First-principles data

compound, symmetry, system, method, remark, ¹⁸¹Ta anisotropic hyperfine parameter b (A∥ = a + 2b) [MHz]
monoclinic HfO2, P21/c, "Lu on Hf's site next to Ta on Hf's site, charge -1, spin 1/2, about C1 symmetry, nucleus: Ta with 7 O at 2.00 to 2.24 Å, part of the defect and with the most spin", DFT-HSE06, "transition-metal guests' couplings missed their lab check; the orbital term is left out, and may be large; the isotropic part lacks core polarization; in a test radical the isotropic part was over 25% off the all-electron value", -70.4